## TiWN2 in P-6m2
DFT (r2SCAN) results
modulus of elasticity in shear: 241 GPa
E-modulus: 584 GPa